crystal	space group	case	theory	remark	result
Al_2/SiO2(101) (α-cristobalite, 2.4 OSiMe3 nm⁻², 2.4 OH nm⁻²)	-	unreacted with the surface	HSE06+D3(BJ)//r2SCAN+rVV10	the same calculation in r2SCAN+rVV10 missed its lab check; may include a change of the surface itself; an atom lies within the surface; the flat form isn't level	energy of the heaped or upright form relative to the flat-lying form -0.07 eV
gaseous Sc(Me-amd)2Cl	-	Me-amd: N,N'-dimethylacetamidinate	ωB97X-D3(BJ)	-	dipole moment μ 4.39 D
a 2-atom Re cluster on bare GaN(10-10)	-	-	r2SCAN+rVV10	this method missed its lab check; reactions weren't searched for, so a lower one may exist	energy difference E(surface bonds broken) − E(lowest intact form) -0.06 eV
diffusion of the Al self-interstitial along the coincidence interface of IrAl(110) with Ta-terminated WC-type TaN(0001)	-	matched at 9:16 surface cells, rotated by 5.9°, TaN strained by -0.4% and -4.2%	r2SCAN meta-GGA	this method missed its lab check; an idealized interface	migration barrier in the easiest direction minus the bulk's, plus the segregation energy -2.55 eV
bare monoclinic ZrO2(-111)	-	surface Zr atom (bonded to 6 O, and to O and C of the adsorbate; 0.9 Å below the adsorbate-free surface's top heavy atom) beside intact adsorbed CO2, coverage 0.75 per nm²	HSE06 ΔSCF on r2SCAN+rVV10 geometries	its lab check passed, but had no case like this; less sure for a transition metal in a compound	XPS chemical shift of Zr 3d5/2 from the substrate component 0.27 eV
one HF molecule on free-standing monolayer h-BN with a pyrene-shaped 16-atom pore (four fused rings) whose 10 edge atoms are each terminated by one H	-	the relaxed defect's two sides differ, and one is called the upper, in its physisorption well on the way out below	HSE06-D3(BJ) on r2SCAN+rVV10 geometries	-	calculated Γ–Γ electronic gap with 122 membrane atoms per supercell 5.78 eV
(Y, W) co-doped rutile TiO2 with 2 Y and 1 W on Ti sites in 16 formula units	-	lowest arrangement found, stress-free, space group P1, the ideal rutile cell's axes a ≤ b, single domain at 0 K and fixed strain	GGA-PBEsol	the same calculation in r2SCAN+rVV10 missed its lab check; the rutile cell can't hold a distortion that may lower it; the cell is polar, so this may be a frozen ferroelectric's response; undoped rutile TiO2 comes out much too soft	lowest principal value of the static dielectric constant κ 91.6; principal static dielectric constant ε2 (ε1 ≤ ε2 ≤ ε3) 159; highest principal value of the static permittivity tensor 183
diamond cubic Si	Fd-3m	Au on Si's site next to Sn on Si's site, charge +1, spin 1, about C3v symmetry, nucleus: Si with 4 Si at 2.36 to 2.37 Å, 5.73 Å from the atom with the most spin, mean of 3 alike	r2SCAN on HSE06 geometries	the ground state is unsure	Voronoi spin population of the atom 0.023 electrons
amorphous In-Ga mixed oxide with a molar In-to-Ga ratio of 3:1	-	O atom (bonded to 2 In and 1 Ga; 3.26 Å from the defect) at interstitial H (charge +1; as a hydroxyl; nearest metals In at 2.6 Å, In at 2.6 Å, In at 2.6 Å, In at 2.8 Å and In at 3.2 Å)	r2SCAN meta-GGA	such values missed their lab check; a learned potential made the glass; includes a lasting rearrangement of the glass	electric quadrupole coupling constant C_Q of the O-17 nucleus 5.60 MHz; quadrupole asymmetry parameter η 0.12
defect complex of an oxygen vacancy and an added fluorine atom near the a-SiO2/a-InGaZnO4 heterointerface (model 2)	-	2.1 Å into the amorphous InGaZnO4 from interface 2	r2SCAN meta-GGA	one site in one model; a lower structure may be missing; not checked against measurements	energy to release F to an interstitial site 7.0 Å into amorphous InGaZnO4, Fermi level at the VBM of amorphous InGaZnO4 1.11 eV
reaction SiH4* + F* → SiH3* + HF* on Si-terminated PtSi(011) (axes b < a < c) precovered with 5.1 F per nm²	-	1.58 nm² cell	rev-vdW-DF2	this method missed its lab check on clean surfaces' barriers; the barrier may be too high, as the path starts above the reactants' lowest state	reverse reaction barrier with respect to separately adsorbed products 1.48 eV; transition-state energy relative to that on the clean surface, both referenced to the gas phase 1.02 eV
elementary step Al(N(CH3)2)2(C5H5)* → Al(N(CH3)2)2* + C5H5* over RuAl(110) with mixed Al/Ru termination	-	-	harmonic transition-state theory on RPBE//rev-vdW-DF2	an adsorbate's ring lies on the surface, and has nearly left its metal	200 °C forward rate constant, log10(k/s⁻¹) 7.7; 300 °C forward rate constant, log10(k/s⁻¹) 8.8; 400 °C forward rate constant, log10(k/s⁻¹) 9.7
an extra Ga atom in amorphous Ta2O5	-	charge +1, Fermi level at mid-gap, mean over cells' lowest sites	r2SCAN+rVV10 on r2SCAN geometries	not checked against measurements; a learned potential made the glass	solution energy with respect to elemental bulk Ga -0.69 eV; dissolution energy with respect to a free Ga atom -3.72 eV
amorphous In-Zn mixed oxide with a molar In-to-Zn ratio of 2:1	-	In atom (bonded to 6 O at 2.12 to 2.30 Å), defect-free, quenched sample 3	r2SCAN meta-GGA	such values missed their lab check, which had only other elements; a learned potential made the glass; the sign means little, as η is near 1	¹¹⁵In NMR quadrupolar coupling parameter C_Q 157 MHz; quadrupole asymmetry parameter η 0.93
beta-Ga2O3	C2/m	C_O–Sn_Ga, charge 0, spin 1/2, on the Ga site with 6 O at a mean 2.00 Å and the O site with 3 Ga at a mean 1.87 Å, about Cs symmetry, nucleus: Ga with 6 O at 1.95 to 2.11 Å, 3.36 Å from the atom with the most spin	HSE06 hybrid DFT	this charge is never the stable one; the isotropic part lacks core polarization	gallium-69 hyperfine parameter along the principal axis of weakest coupling -7.39 MHz; intermediate-magnitude principal value of the ⁶⁹Ga hyperfine tensor -8.43 MHz; largest-magnitude principal value of the ⁶⁹Ga hyperfine tensor -8.43 MHz
amorphous InGaZnO4	-	reaction Ga-O + CH3OH → Ga-OCH3 + H-O of one molecule with one Ga-O bond, at one 2.01 Å bond picked as typical, with the attacked Ga bonded to 5 O, and the leaving O to 2 Ga and 2 Zn at angles of 89°, 106° and 126° to the bond, before the molecule comes	r2SCAN+rVV10	a learned potential made the glass	net charge on the attacked Ga by Bader partitioning 1.92 e; net atomic charge of the leaving O from Bader analysis -1.31 e